Al$_2$YLaO$_6$ in R32, uniaxially strained by +2.4% along [0001]
functional: MACE-MPA-0 (machine-learned potential)
volume: 11 Å³/atom

ordered MnGa$_{0.6}$Al$_{0.4}$ in C2/m
functional: MACE-MPA-0 (machine-learned potential)
formation enthalpy: -0.2 eV/atom

ordered In$_{0.5}$Al$_{0.5}$N in Cm, uniaxial [100] strain of +3%, laterally clamped
functional: LDA
mean nearest-neighbour distance: 1.961 angstrom
shortest center-to-vertex distance in the In coordination polyhedron: 2.096 angstrom
maximum distance from In to its first-shell neighbors: 2.170 angstrom

NbAgSi2 in P4/nmm
functional: PBEsol
volume: 15 Å³/atom